Calculated properties

When K4Er(P3O9)2Cl·3H2O (P63/m) is calculated with DFT-r2SCAN, the electric field gradient (EFG) Vzz at hydrogen nuclei is 3.59 ×10²¹ V/m², the electric field gradient asymmetry η at the hydrogen nucleus is 0.13, the magnitude of CQ(H) is 0.248 MHz, the highest nuclear quadrupole resonance frequency of hydrogen is 0.194 MHz, the electric field gradient (EFG) Vzz at phosphorus nuclei is -8.42 ×10²¹ V/m² and the electric field gradient asymmetry η at the phosphorus nucleus is 0.57.
We ran r²SCAN+rVV10 on Rb2LiInBi2 intermetallic (Ibam) and found that its electric field gradient (EFG) Vzz at rubidium nuclei is -1.45 ×10²¹ V/m², its electric field gradient asymmetry η at the rubidium nucleus is 0.06, its magnitude of CQ(Rb) is 4.69 MHz, its highest nuclear quadrupole resonance frequency of rubidium is 2.35 MHz, its electric field gradient (EFG) Vzz at lithium nuclei is -0.052 ×10²¹ V/m² and its electric field gradient asymmetry η at the lithium nucleus is 0.58.